DFT results

formula  space group  case  functional  remark  result
trinickel silicide (Ni₃Si)  Pm-3m  Ta replacing Si, element-rich limits at μi = μi(pure element) or where a vacancy formation energy reaches zero, other compounds neglected  optB86b-vdW on r2SCAN geometries  not checked against measurements  solution energy of Ta under Ni-rich conditions, relative to bulk Ta -1.25 eV; solution energy of Ta under Si-rich conditions, relative to bulk Ta 0.56 eV
trimolybdenum silicide (Mo₃Si)  Pm-3n  Ru replacing Mo, element-rich limits at μi = μi(pure element) or where a vacancy formation energy reaches zero, other compounds neglected  RPBE on r2SCAN geometries  not checked against measurements  solution energy of Ru under Mo-rich conditions, relative to bulk Ru 0.50 eV; solution energy of Ru under Si-rich conditions, relative to bulk Ru 0.09 eV
TaN  P-62m  Li on Ta's site, the lowest of the inequivalent sites, rich limits set by the pure elements or spontaneous vacancies, ignoring other compounds  DFT-r2SCAN  not checked against measurements; may not be converged with the cell's size  solution energy of Li under Ta-rich conditions, relative to bulk Li 0.64 eV; solution energy of Li under N-rich conditions, relative to bulk Li -2.06 eV
cobalt disilicide (CoSi₂)  Fm-3m  In replacing Si, element-rich limits at μi = μi(pure element) or where a vacancy formation energy reaches zero, other compounds neglected  optB86b-vdW on r2SCAN geometries  not checked against measurements; may not be converged with the cell's size  solution energy of In under Co-rich conditions, relative to bulk In 1.35 eV; solution energy of In under Si-rich conditions, relative to bulk In 2.02 eV
divanadium nitride (V₂N)  P-31m  Os replacing N, most stable of the symmetry-inequivalent sites, chemical-potential limits from the pure elements or the onset of spontaneous vacancies, other compounds neglected  RPBE on r2SCAN geometries  not checked against measurements  solution energy of Os under V-rich conditions, relative to bulk Os 3.76 eV; solution energy of Os under N-rich conditions, relative to bulk Os 6.30 eV
niobium carbide (NbC)  Fm-3m  Zn replacing C  DFT-r2SCAN  not checked against measurements  solution energy of Zn relative to bulk Zn and diamond 3.37 eV
gold (Au)  Fm-3m  N interstitial, most favorable site, N 4-fold coordinated to Au, μ_N referenced to NH₃ consumed and H₂ formed  r2SCAN+rVV10 on rescaled r2SCAN geometries  the same calculation in r2SCAN missed its lab check on heats of solution  solution energy without ZPE correction 4.78 eV; ΔE_sol (with r2SCAN ZPE correction) 4.35 eV
zirconium diboride (ZrB₂)  P6/mmm  Au replacing Zr  optB86b-vdW on r2SCAN geometries  not checked against measurements; may not be converged with the cell's size  defect formation energy of dissolved Au, chemical potentials fixed by bulk Au and bulk Zr 6.53 eV
palladium silicide (Pd₂Si)  P-62m  B bound to the Si vacancy, the lowest of the inequivalent Si sites, B coordinated by 9 Pd, vacancy formation included, B supplied by B₂H₆ releasing H₂, removed Si to the pure element  DFT-r2SCAN  not checked against measurements  solution energy without ZPE correction 1.91 eV; solution energy E_sol including zero-point energy 1.52 eV
AlTa₂C  P6₃/mmc  Mg replacing Al  RPBE on r2SCAN geometries  not checked against measurements  defect formation energy of dissolved Mg, chemical potentials fixed by bulk Mg and bulk Al 0.88 eV
Ta₅N₆  P6₃/mcm  Zn replacing N  optB86b-vdW on r2SCAN geometries  not checked against measurements  defect formation energy of dissolved Zn, chemical potentials set by bulk Zn and N₂ 3.93 eV
titanium interstitial in methylated silica glass (SiCOH) with two methyls per three silicon atoms  -  net charge +1, Fermi energy at midgap, cell average over ground-state sites  HSE06 on r2SCAN geometries  not checked against measurements; the glass is a bond-switching model  solution energy relative to a free Ti atom -3.24 eV
molybdenum disilicide (MoSi₂)  I4/mmm  Be replacing Si, element-rich limits at μi = μi(pure element) or where a vacancy formation energy reaches zero, other compounds neglected  optB86b-vdW on r2SCAN geometries  not checked against measurements; may not be converged with the cell's size  solution energy of Be under Mo-rich conditions, relative to bulk Be -0.23 eV; solution energy of Be under Si-rich conditions, relative to bulk Be 0.46 eV
non-crystalline ZrSiO₄  -  one triplet O2 molecule, min.-energy site, 1 cell, d(center–nearest atom) = 2.42 Å in pristine glass, min. contact d(O···O) = 2.60 Å  r2SCAN+rVV10  not checked against measurements; a learned potential made the glass; the search can miss sites where the gas takes an electron or reacts  ΔE_sol (free gas → dissolved state, negative if exothermic) 0.02 eV; ΔZPE of dissolution 0.04 eV
RhSi  Pnma  Fe on Si's site  optB86b-vdW on r2SCAN geometries  not checked against measurements  defect formation energy of dissolved Fe, chemical potentials fixed by bulk Fe and bulk Si 2.75 eV
nickel disilicide (NiSi₂)  Fm-3m  Hf replacing Si  optB86b-vdW on r2SCAN geometries  not checked against measurements  defect formation energy of dissolved Hf, chemical potentials fixed by bulk Hf and bulk Si 0.05 eV
AlOs  Pm-3m  Ir replacing Al  DFT-r2SCAN  not checked against measurements  defect formation energy of dissolved Ir, chemical potentials fixed by bulk Ir and bulk Al 2.09 eV
titanium monosilicide (TiSi)  Pnma  Be replacing Si, element-rich limits at μi = μi(pure element) or where a vacancy formation energy reaches zero, other compounds neglected  PBEsol on r2SCAN geometries  not checked against measurements  solution energy of Be under Ti-rich conditions, relative to bulk Be -0.75 eV; solution energy of Be under Si-rich conditions, relative to bulk Be 0.96 eV
amorphous MoN with one added Au atom  -  starting positions at the largest voids, after relaxation, mean over sites  RPBE on r2SCAN geometries  not checked against measurements; a learned potential made the glass  incorporation energy with respect to bulk Au 1.92 eV
hafnium carbide (HfC)  Fm-3m  Li interstitial  optB86b-vdW on r2SCAN geometries  not checked against measurements  heat of solution of Li from bulk lithium 3.60 eV
IrSi  Pnma  interstitial Ta  optB86b-vdW on r2SCAN geometries  not checked against measurements; it pushes an atom of Ir off its site  heat of solution of Ta from bulk tantalum 1.98 eV
hafnium diboride (HfB₂)  P6/mmm  Fe replacing Hf  optB86b-vdW on r2SCAN geometries  not checked against measurements; may not be converged with the cell's size  defect formation energy of dissolved Fe, chemical potentials fixed by bulk Fe and bulk Hf 3.90 eV
Ni2Si  Pnma  Zr on Ni's site, the lowest of the inequivalent sites  RPBE on r2SCAN geometries  not checked against measurements  defect formation energy of dissolved Zr, chemical potentials fixed by bulk Zr and bulk Ni 0.72 eV
niobium disilicide (NbSi₂)  P6₂22  Re replacing Si, element-rich limits at μi = μi(pure element) or where a vacancy formation energy reaches zero, other compounds neglected  optB86b-vdW on r2SCAN geometries  not checked against measurements  solution energy of Re under Nb-rich conditions, relative to bulk Re 1.67 eV; solution energy of Re under Si-rich conditions, relative to bulk Re 2.47 eV